Simulation summary

B incorporated interstitially just under the mixed Al–Ru termination of RuAl(110), B: 1.3 at./nm², strongest-binding site ≤ 2.15 Å deep by rev-vdW-DF2 (remark: this method missed its lab check on pure metals) -> formation energy of absorbed B from gas-phase BH3 with 3/2 H2(g) as by-product (negative means exothermic) -0.85 eV, energy referenced to boron adsorbed on the surface 0.47 eV
subsurface interstitial S in stepped Ru(10-15), S: 1.0 at./nm², strongest-binding site ≤ 2.15 Å deep by RPBE on rescaled rev-vdW-DF2 geometries (remark: the same calculation in rev-vdW-DF2 missed its lab check on pure metals; a host atom moved far off its site; metastable, as a structure with a displaced host atom lies lower) -> S absorption energy relative to H2S(g) − H2(g) (negative if exothermic) 1.69 eV, energy referenced to sulfur adsorbed on the surface 3.98 eV